According to r2SCAN+U, SrNiTiP₃O₁₂ (space group R3) (remark: has imaginary modes; may be too low, without LO-TO splitting) has a highest phonon frequency of 1186 cm-1.
At the DFT (r2SCAN) level, LaAu2(SO4)4 (space group C2/m) shows a highest phonon frequency of 1311 cm-1, a highest longitudinal phonon frequency at gamma of 1273 cm-1, a mean phonon frequency of 490 cm-1, a Debye temperature of the mean phonon frequency of 940 K, a widest phonon gap of 192 cm-1 and a zero point energy of 91.2 meV/atom.